Calculated properties

Experiment gives In0.5Al0.5N (alloy, wurtzite, P63mc) an optical gap of 2.56 eV (film, sputtered on sapphire, degenerate n-type 10^20-10^21 cm-3, Burstein-Moss shifted). r2SCAN meta-GGA predicts that ordered In0.5Al0.5N in R-3m, no. 166 has a calculated band-gap energy of 2.20 eV.
DFT-LDA predicts that BiBrW in P-6m2, no. 187 has a density of states within about 0.2 eV of the Fermi energy of 0.797 states/eV per atom.